With r2SCAN+rVV10, we obtain for initially bare Si(111), with adatoms and rest atoms (2×2), after adsorbing 7.8 H per nm² (1.53 nm² cell) (remark: a rebuilt layer, which a real surface needn't reach) a number of broken back bonds in the cell of 10. With r2SCAN+rVV10, we obtain for a rearranged form of bare C54-TiSi2(001), after adsorbing 0.6 H per nm² (1.57 nm² cell) a number of broken back bonds in the cell of 0.0. With r2SCAN+rVV10, we obtain for a-InGaZnO4 with surface OH (rearranged structure) after OH → Br exchange at 6.9 sites/nm² (1.16 nm² supercell) (remark: a rebuilt layer, which a real surface needn't reach; one patch of a glass that a learned potential made) a number of broken back bonds in the cell of 5. With r2SCAN+rVV10, we obtain for initially bare Si0.5Ge0.5(100), with buckled dimers (p(2×2)), after adsorbing 3.3 HF per nm² (1.23 nm² supercell) (remark: one random arrangement of the alloy) a number of broken back bonds in the cell of 0.0. With r2SCAN+rVV10, we obtain for hydroxylated anatase TiO2(001), with 4.7 terminal OH per nm², after replacing 0.8 OH per nm² by Br (1.28 nm² cell) (remark: a rebuilt layer, which a real surface needn't reach) a number of broken back bonds in the cell of 1. With r2SCAN+rVV10, we obtain for originally adsorbate-free NiSi(010) (space group setting Pnma, shortest cell edge b) after an uptake of 14.2 F atoms/nm² (1.13 nm² supercell) (remark: a rebuilt layer, which a real surface needn't reach; the starting surface has a lower form) a number of broken back bonds in the cell of 16. With r2SCAN+rVV10, we obtain for aluminum (111) surface, bare before adsorption, with 3.6 × 10¹⁴ N atoms/cm² adsorbed (0.83 nm² supercell) (remark: a rebuilt layer, which a real surface needn't reach) a number of broken back bonds in the cell of 3. With r2SCAN+rVV10, we obtain for the restructured bare (010) surface of β-Ga2O3 following adsorption of 2.9 hydrogen atoms per square nanometer (1.37 nm² supercell) (remark: a rebuilt layer, which a real surface needn't reach) a number of broken back bonds in the cell of 16. With r2SCAN+rVV10, we obtain for fluorinated monoclinic HfO2 (001) slab, 7.6 bridging F per nm², 1.9 O per nm² replaced by 2 F each (1.05 nm² supercell) (remark: the starting surface has a lower form) a number of broken back bonds in the cell of 0.0. With r2SCAN+rVV10, we obtain for an initially adsorbate-free β-Si3N4(0001) surface in a rearranged configuration, with N atoms replaced at an areal density of 2.7 nm⁻², each by 3 F (1.50 nm² supercell) (remark: a rebuilt layer, which a real surface needn't reach; this coverage is unstable against its neighbours, or a lower structure was missed) a number of broken back bonds in the cell of 2. Calculations on hydroxylated α-Al2O3(0001), with 15.3 bridging OH per nm², after adsorbing 4.4 HCl per nm² (1.37 nm² cell) with r2SCAN+rVV10 yield a number of broken back bonds in the cell of 0.0. Calculations on hydroxylated rutile SnO2(110), with 4.7 terminal OH and 4.7 bridging OH per nm², after adsorbing 4.7 HF per nm² (1.29 nm² cell) with r2SCAN+rVV10 (remark: sensitive to the slab's thickness) yield a number of broken back bonds in the cell of 0.0. Calculations on AlN(10-10), with one NH2 on each top Al and one H on each top N, after replacing 2.2 NH2 per nm² by F (0.93 nm² supercell) with r2SCAN+rVV10 yield a number of broken back bonds in the cell of 0.0. With r2SCAN+rVV10, we obtain for iridium (111) surface, bare before adsorption, with 1.3 × 10¹⁴ Cl atoms/cm² adsorbed (0.76 nm² supercell) a number of broken back bonds in the cell of 0.0. Calculations on rearranged fluorinated m-ZrO2(-111) with surface F, after HF adsorption to a coverage of 3.0 nm⁻² (1.33 nm² supercell) with r2SCAN+rVV10 (remark: a rebuilt layer, which a real surface needn't reach) yield a number of broken back bonds in the cell of 2. Calculations on platinum (111) surface, bare before adsorption, with 30.0 × 10¹⁴ H atoms/cm² adsorbed (0.80 nm² supercell) with r2SCAN+rVV10 (remark: a rebuilt layer, which a real surface needn't reach; r2SCAN+rVV10's magnetism here may be an artefact) yield a number of broken back bonds in the cell of 21. Calculations on copper (111) surface, bare before adsorption, with 4.6 × 10¹⁴ O atoms/cm² adsorbed (0.66 nm² supercell) with r2SCAN+rVV10 yield a number of broken back bonds in the cell of 0.0. Calculations on hydroxylated MgO(111), with 13.1 bridging OH per nm², after replacing 13.1 OH per nm² by Cl (0.92 nm² cell) with r2SCAN+rVV10 (remark: a rebuilt layer, which a real surface needn't reach) yield a number of broken back bonds in the cell of 7. With r2SCAN+rVV10, we obtain for (0001)-oriented α-quartz SiO2 taken from a bare surface of siloxane bridges to a loading of 0.7 adsorbed HBr per nm² (1.44 nm² supercell) (remark: a rebuilt layer, which a real surface needn't reach) a number of broken back bonds in the cell of 1. Calculations on nickel (111) surface, bare before adsorption, with 4.8 × 10¹⁴ H atoms/cm² adsorbed (0.62 nm² supercell) with r2SCAN+rVV10 yield a number of broken back bonds in the cell of 0.0. Calculations on ruthenium (0001) surface, bare before adsorption, with 4.0 × 10¹⁴ Br atoms/cm² adsorbed (0.76 nm² supercell) with r2SCAN+rVV10 yield a number of broken back bonds in the cell of 0.0. With r2SCAN+rVV10, we obtain for HBr-treated ZnO(10-10) (wurtzite, bare before treatment, 8.9 molecules adsorbed per nm²) (1.34 nm² supercell) (remark: a rebuilt layer, which a real surface needn't reach) a number of broken back bonds in the cell of 12. With r2SCAN+rVV10, we obtain for silver (111) surface, bare before adsorption, with 1.2 × 10¹⁴ I atoms/cm² adsorbed (0.86 nm² supercell) a number of broken back bonds in the cell of 0.0. Calculations on initially clean TiN(100) with 1.4 nm⁻² of N replaced, each by 3 Cl (0.71 nm² supercell) with r2SCAN+rVV10 yield a number of broken back bonds in the cell of 0.0. Calculations on rhodium (100) surface, bare before adsorption, with 20.9 × 10¹⁴ O atoms/cm² adsorbed (1.15 nm² supercell) with r2SCAN+rVV10 (remark: a rebuilt layer, which a real surface needn't reach; its electronic state is in doubt; r2SCAN+rVV10's magnetism here may be an artefact; this coverage is unstable against its neighbours, or a lower structure was missed) yield a number of broken back bonds in the cell of 56. Calculations on initially clean NiO(100) with 2.9 nm⁻² of O replaced, each by 2 Cl (1.38 nm² supercell) with r2SCAN+rVV10 (remark: a rebuilt layer, which a real surface needn't reach) yield a number of broken back bonds in the cell of 3.